At the r²SCAN+rVV10 level, the reaction Ga(CH3)3(g) + H* → Ga(CH3)2* + CH4(g) (exchange with a surface group; the two bonds swap partners) at a surface Ge atom on H-covered Ge(001)-2×1 (2.56 nm² cell) shows a zero-point vibrational contribution to the activation energy out of the adsorbed precursor state of 0.00 eV, a ZPE correction to the transition state energy, referenced to the separated reactants of 0.02 eV, a ZPE(adsorbed state before reaction) − ZPE(separated reactants) of 0.02 eV and a ZPE correction to the reaction energy, separated reactants → separated products of 0.08 eV. At the r²SCAN+rVV10 level, the reaction Zn-O-H* + InMe3 → Zn-O-InMe2* + CH4 (next cycle's ligand exchange; following O-H* + ZnMe2 → O-ZnMe* + CH4 and then O-ZnMe* + H2O → O-Zn(OH)* + CH4; the grafted Zn is bonded to one O and one OH of the surface) on (101) surface of α-cristobalite SiO$_2$ with 4.9 Q³ silanols per nm² (1.63 nm² cell) shows a ZPVE correction to ΔE‡ referenced to the adsorbed reactants of -0.12 eV, a ZPE correction to the TS energy (relative to separated reactants) of -0.07 eV and a change in zero-point energy upon adsorption, before any reaction of 0.05 eV.